Simulation summary

formula & system & method & remark & result \\
\hline
bare Ru(0001) surface & reaction Ru(EtCp)2 → C14H17Ru* + H* (by C-H scission; Ru(EtCp)2 = bis(ethylcyclopentadienyl)ruthenium) at a full inhibitor layer of butylamine (bound by BuNH2 → C4H10N* + ½ H2; 2.5 per nm²), less one molecule per cell,, 1.57 nm² cell & rev-vdW-DF2//r2SCAN+rVV10 & not checked against measurements; a higher saddle may lie on the way; an unconfirmed saddle; the inhibitors move aside, over an unknown barrier & transition-state energy relative to the separated reactants -1.01 eV; E$_{TS}$ − E$_{IS}$, with the adsorbed state as initial state (IS) 0.14 eV; inhibitor-induced shift in transition-state energy (inhibited minus uninhibited surface, each at its best site) 0.82 eV \\
amorphous Al$_{2}$O$_{3}$ with 7.2 OH per 100 Å² of surface & reaction [C5H7O2]* + Mo(MeCp)(CO)2(NO) → [C5H7O2]Mo(MeCp)(CO)(NO)* + CO (Mo(MeCp)(CO)2(NO) = dicarbonyl(methylcyclopentadienyl)(nitrosyl)molybdenum) at a full inhibitor layer of acetylacetone (enol) (bound by Hacac + OH* → C5H7O2* + H2O; 3.6 per nm²), 1.11 nm² cell & HSE06-D3(BJ)//r2SCAN+rVV10 & not checked against measurements; an unconfirmed saddle; one patch of a glass that a learned potential made; the slab has a lower form & transition-state energy relative to the separated reactants 1.22 eV; E$_{TS}$ − E$_{IS}$, with the adsorbed state as initial state (IS) 1.88 eV \\
amorphous HfO$_{2}$ with 6.7 OH per 100 Å² of surface & reaction [C5H13O2Si]* + Hf(NEtMe)4 → NEtMe* + [C5H13O2Si]Hf(NEtMe)3* (Hf(NEtMe)4 = tetrakis(ethylmethylamido)hafnium) at a full inhibitor layer of trimethoxy(propyl)silane (bound by Si(nPr)(OMe)3 + H* → SiC5H13O2* + CH4O; 2.5 per nm²), 1.19 nm² cell & ωB97M-V//r2SCAN+rVV10 & not checked against measurements; from a constrained structure, not a true saddle; one patch of a glass that a learned potential made & transition-state energy relative to the separated reactants 1.47 eV; E$_{TS}$ − E$_{IS}$, with the adsorbed state as initial state (IS) 2.31 eV \\
amorphous SiO$_{2}$ with 4.1 OH per 100 Å² of surface & reaction O-H* + RuO4 → O-RuO3(OH)* at a full inhibitor layer of pivalic acid (bound by tBuCOOH + OH* → C5H9O2* + H2O; 2.8 per nm²), less one molecule per cell,, 1.45 nm² cell & rev-vdW-DF2//r2SCAN+rVV10 & not checked against measurements; one patch of a glass that a learned potential made; the slab has a lower form & transition-state energy relative to the separated reactants 0.93 eV; E$_{TS}$ − E$_{IS}$, with the adsorbed state as initial state (IS) 1.38 eV; inhibitor-induced shift in transition-state energy (inhibited minus uninhibited surface, each at its best site) 0.22 eV; ΔE$_{r}$ for forming the adsorbed products from the non-interacting reactants 0.72 eV \\